formula  case  theory  remark  harmonic wavenumber (intensity-weighted mean) [cm-1]
InGaZnO4 (amorphous, surface OH: 6.9 nm⁻²)  band of the antisymmetric deformation of CH3 bonded to Si (6 modes per cell) at the reacting site after the step O-H* + SiMe3(NMe2) → O-SiMe3* + HNMe2, in-plane cell area of 1.2 nm²  PBEsol  such values missed their lab check in r2SCAN+rVV10; one small patch, and a learned potential made the glass; the product may have lower forms  1384